formula	system	method	remark	result
clean (0001) surface of cobalt	MoCl5 adsorbed, 0.84 nm² cell	transition-state theory on rev-vdW-DF2//r2SCAN+rVV10	this method missed its lab check on desorption; the adsorbed molecule has a nearly broken bond	Arrhenius E_des for intact molecular desorption at 250 °C 3.83 eV; lg(k_des/s⁻¹), molecular desorption, T = 150 °C -28.2; lg(k_des/s⁻¹), molecular desorption, T = 250 °C -19.4; lg(k_des/s⁻¹), molecular desorption, T = 350 °C -13.5; lg(k_des/s⁻¹), molecular desorption, T = 450 °C -9.3
amorphous SiO₂ with 4.1 OH/nm²	reaction MoF6 → MoF5* + F* at a full inhibitor layer of acetic acid (bound by AcOH + OH* → C2H3O2* + H2O; 3.4 per nm²), less one molecule per cell,, 1.45 nm² cell, gas at 10 Pa	transition-state theory on rev-vdW-DF2//r2SCAN+rVV10	not checked against measurements; an unconfirmed saddle; one patch of a glass that a learned potential made; the slab has a lower form; with estimated vibrations	decadic logarithm of the rate coefficient in s⁻¹ for reaction out of the adsorbed state at 400 °C 4.4